MgCu$_2$In$_2$S$_5$ (Cm), +4.5% biaxial strain in (010), no Poisson relaxation by HSE (remark: doubtful: this method may have relaxed the cell to another structure than the given one) => calculated lowest direct bandgap 1.193 eV, strain-induced change in total energy 34.43 meV per atom, half-trace of the in-plane stress tensor (compression negative) 3.951 GPa
Ba$_2$GaSn (Amm2) by GGA-PBEsol (remark: doubtful) => bulk resistivity at room temperature 278.1 μΩ·cm
LuSc$_4$ (I4/mmm) by PBEsol+U => density of states N(E) averaged over approximately E$_F$ ± 0.4 eV 1.718 states/eV per atom
Sn$_2$Si$_3$ (Imm2), pressurized to 6 GPa by GGA-PBEsol => density of states N(E) averaged over approximately E$_F$ ± 0.2 eV 0.085 states/eV per atom
Cu$_2$AlBS$_4$ (I$\bar{4}$), +1.6% biaxial strain parallel to (001) by GGA-PBEsol => lowest optical-branch frequency at the BZ center (negative for an imaginary mode) 86.02 1/cm
BaAl$_2$H$_2$ (P$\bar{3}$m1) by mBEEF => density of states N(E) averaged over approximately E$_F$ ± 0.2 eV 0.043 states/eV per atom
YGe$_2$TaO$_8$ (I$\bar{4}$m2) by MACE-MPA-0 (machine-learned potential) => enthalpy of formation -2.52 eV/atom
GeSSe (I2$_1$2$_1$2$_1$) by PBEsol+D3 => directionally averaged hole effective mass (harmonic mean) 1.282 m₀
Mg$_2$LaZn$_2$ (I4/mmm), -3% biaxial strain parallel to (110) by SevenNet-l3i5 (machine-learned potential) => lowest optical-branch frequency at the BZ center (negative for an imaginary mode) 55.37 1/cm
ScAlN$_2$ (R$\bar{3}$m), pressurized to 4 GPa by r²SCAN => unit cell dimension a 3.023 Å, c lattice constant 14.69 Å, ρ$_{calc}$ 4.282 g/cm3, average nearest-neighbor distance 2.104 Å, minimum distance from N to its nearest neighbors 2.074 Å, distance from N to its farthest first-shell neighbor 2.193 Å
NiCu$_2$Sn$_2$ (P$\bar{6}$m2) by r²SCAN+rVV10 => density of states N(E) averaged over approximately E$_F$ ± 0.2 eV 0.228 states/eV per atom
TaNb$_2$Mn$_3$Co$_3$Ga$_3$ (Imm2) by r²SCAN => arithmetic mean of the Voigt and Reuss shear moduli 124.6 GPa, Hill Young's modulus E$_H$ 315.8 GPa, max. Γ phonon freq. (computed cell) 294.2 1/cm, energy of mixing ΔE$_{mix}$ (reference states: TaMnCoGa and NbMnCoGa, both in space group F$\bar{4}$3m) -0.133 meV per atom, isotropic Poisson ratio (VRH) 0.267, v$_L$ (polycrystal) 6.295 km/s
Hf$_2$SnPtSe$_8$ (P2/m) by r²SCAN+rVV10 => enthalpy of formation -0.91 eV/atom
Ni$_2$P (dinickel phosphide) (Fm$\bar{3}$m) by r²SCAN => density of states N(E) averaged over approximately E$_F$ ± 0.2 eV 0.780 states/eV per atom, mean Fermi velocity ⟨v$_F$⟩ 4.713 10⁵ m/s, arithmetic mean of the Voigt and Reuss shear moduli 64.83 GPa, Hill Young's modulus E$_H$ 175.4 GPa, elastic tensor component C$_{11}$ 253.3 GPa, elastic tensor component C$_{12}$ 170.9 GPa
CoZn$_3$ (I4/mmm) by r²SCAN (remark: doubtful: a missing or small moment may come from starting with too little spin, or none) => volume 12.4 Å³/atom
MgHgZn$_2$O$_4$ (P3m1) by HSE03 => calculated band-gap energy 0.80 eV
HfGaAl$_2$ (Fmmm) by r²SCAN => unit cell dimension a 5.491 Å, lattice parameter b 5.497 Å, c lattice constant 9.015 Å, ρ$_{calc}$ 7.376 g/cm3, average nearest-neighbor distance 2.745 Å, average distance from Hf to its 12 nearest neighbors 2.899 Å
Ni$_2$In$_3$ (P$\bar{3}$m1) by M06-SX => calculated band-gap energy 0.00 eV
VAu$_3$ (P4/nmm) by LDA => calculated band-gap energy 0.00 eV
BaGaAlSe4 (P4/nbm), -0.75% biaxial strain in the (001) plane by r²SCAN => calculated band-gap energy 2.34 eV
Sr2Ag3Al (Cm) by GGA-PBEsol => ρ$_{calc}$ 5.974 g/cm3, average nearest-neighbor distance 2.870 Å, unit cell dimension a 10.92 Å, lattice parameter b 4.760 Å, c lattice constant 7.678 Å, β (conventional cell) 132.9 degrees
Ag$_4$TiTe$_4$ (I$\bar{4}$2m) by HSE => calculated band-gap energy 1.59 eV
InAl$_2$P$_2$Sb (P3m1) by PET-OMAD-S (machine-learned potential) => volume 24.4 Å³/atom
MgMnTeO$_6$ (P312) by mBEEF (remark: not the ground state) => enthalpy of formation -1.96 eV/atom